Computed values

| crystal | case | theory | remark | segregation energy from its most stable site in bulk Cu (negative if bound) [eV] |
|---|---|---|---|---|
| carbon diffusion along the CSL heterointerface of Cu(111) and Ta-terminated TaN(0001) in the WC structure | surface cell ratio 4:3, misorientation 30°, ε1 = -0.6% and ε2 = -0.6% in TaN | RPBE | the same calculation in r2SCAN missed its lab check; an idealized interface; some host atoms leave their sites in the lowest form | -2.04 |
| Mg diffusion along the Σ5 (001) twist grain boundary in fcc Cu | - | r2SCAN | this method missed its lab check | -0.47 |